formula & system & method & net Hirshfeld charge on the Ti atom [e] & algebraically smallest sum of Hirshfeld atomic charges over one N(CH₃)₂ ligand [e] & highest net Hirshfeld charge of any dimethylamide ligand [e] & net Hirshfeld charge on the coordinated HCOO [e] \\
\hline
gaseous Ti(NMe2)3(O2CH) & name: tris(dimethylamido)(formato)titanium & ωB97X-D3(BJ) & 0.50 & -0.10 & -0.04 & -0.27 \\